First-principles data

According to r2SCAN, interstitial ruthenium (Ru$_{\mathrm{i}}$) in ordered In$_{0.25}$Al$_{0.75}$As [#215] (an ordered alloy) has a QTAIM charge of the Ru atom with the defect in the +2 charge state of -0.25 e, a QTAIM charge of the Ru atom with the defect in the +1 charge state of -0.42 e, a QTAIM charge of the Ru atom with the defect in the 0 charge state of -0.58 e and a QTAIM charge of the Ru atom with the defect in the -2 charge state of -1.52 e.
At the r2SCAN level, interstitial ruthenium (Ru$_{\mathrm{i}}$) in orthorhombic ZrPbO$_{3}$ shows a QTAIM charge of the Ru atom with the defect in the +5 charge state of 1.55 e, a QTAIM charge of the Ru atom with the defect in the +2 charge state of 0.70 e, a QTAIM charge of the Ru atom with the defect in the +1 charge state of 0.52 e, a QTAIM charge of the Ru atom with the defect in the 0 charge state of 0.31 e, a QTAIM charge of the Ru atom with the defect in the -2 charge state of -0.36 e and a QTAIM charge of the Ru atom with the defect in the -4 charge state of -0.39 e.
According to r2SCAN, Ru on Sc's site in cubic Sc2O3 [Ia-3] (on the 8a site with 6 O neighbours at a mean 2.12 Å) has a QTAIM charge of the Ru atom with the defect in the +4 charge state of 2.34 e, a QTAIM charge of the Ru atom with the defect in the +3 charge state of 2.27 e, a QTAIM charge of the Ru atom with the defect in the +2 charge state of 2.16 e, a QTAIM charge of the Ru atom with the defect in the +1 charge state of 1.88 e, a QTAIM charge of the Ru atom with the defect in the 0 charge state of 1.51 e and a QTAIM charge of the Ru atom with the defect in the -1 charge state of 1.11 e.